Computed values

When ordered Al2Te0.5S2.5 (P1) is calculated with vdW-DF-cx (remark: doubtful: it includes the strain energy of another functional's geometry), the ΔH_mix relative to Al2Te3 (Cc) and Al2S3 (Cc) is 26.95 meV per atom.